DFT results

According to rev-vdW-DF2, the band of the umbrella of SiH3 bonded to Si (mixed with the umbrella of SiH3 bonded to Ge; one mode per cell) at the reacting site after the step Si2H6(g) → SiH3* + SiH3* (at the two atoms of one dimer (bare Si and bare Ge)) on otherwise H-covered Si(001)-2×1 (2.4 nm² cell) (remark: the product may have lower forms) has a harmonic wavenumber of 840 cm-1.

At the r2SCAN+rVV10 level, the band of the C-H stretch of CH3 bonded to N (the 3rd highest in wavenumber of 3 such; one mode per cell) at the reacting site after the step Hf(NEtMe)4 → Hf(NEtMe)3* + NEtMe* on Si₃N₄(0001) (β phase, clean surface) (1.5 nm² supercell) (remark: such values missed their lab check in r2SCAN+rVV10; the product may have lower forms) shows a harmonic wavenumber of 2664 cm-1, an anharmonic wavenumber (Morse estimate) of 2533 cm-1 and a harmonic wavenumber with D in place of H of 1931 cm-1.

At the r2SCAN+rVV10 level, the band of the O-H stretch of hydrogen-bonded OH bonded to Si (one mode per cell) at the reacting site after the step O-H* + HfCl4 → O-HfCl3* + HCl on amorphous SiO₂ surface carrying 4.1 × 10¹⁴ OH/cm² (1.5 nm² supercell) (remark: such values missed their lab check in r2SCAN+rVV10; one small patch, and a learned potential made the glass; the product may have lower forms) shows a harmonic wavenumber of 3530 cm-1 and a harmonic wavenumber with D in place of H of 2576 cm-1.

At the HSE06 at r2SCAN's lattice level, the (Ta_Hf + C_O) complex in monoclinic hafnium oxide (charge +3, at a 3-fold site of O, C1 symmetry, local vibrational mode: the only one, mainly a stretch of Ta-C) (remark: its lab check passed, but had no case like this; the structure may be metastable in r2SCAN) shows a harmonic wavenumber of 951 cm-1.

According to PBEsol at r2SCAN's lattice, the (Oᵢ + Si_C) complex in 4H-silicon carbide (P6₃mc, No. 186) (4H polytype, charge +2, C1 symmetry, local vibrational mode: the highest of 5, mostly of atoms other than the defect's O and Si, in a phonon gap) (remark: its lab check passed, but had no case like this) has a harmonic wavenumber of 701 cm-1.

According to RPBE at r2SCAN's lattice, Zr on Al's site next to interstitial H in α-Al2O3 (R-3c) (charge 0, C3 symmetry, local vibrational mode: the 2nd highest of 2, 2-fold degenerate) has a harmonic wavenumber of 1158 cm-1.